Calculated properties

A surface Si atom (bonded to H and 2 Si, and to C of the adsorbate; 1.4 Å below the adsorbate-free surface's top heavy atom) beside reacted acetic acid (inserted into a surface Si-Si bond) on Si(100)-(2×1), with one OH and one H on each dimer, and every OH on the same side of the row (coverage 0.85 per nm²) was studied in r²SCAN ΔSCF on r²SCAN+rVV10 geometries (remark: other products may be lower), where its core-level Si 2p3/2 binding energy (from the vacuum level of the adsorbate-free surface, calibrated to one measured line) equals 104.04 eV, its core-level Si 2p3/2 binding-energy shift (relative to the substrate's own line) equals 0.46 eV, its initial-state part of the Si 2p3/2 shift (relative to the substrate's own line) equals 0.00 eV and its final-state (screening) part of the Si 2p3/2 shift (relative to the substrate's own line) equals 0.46 eV.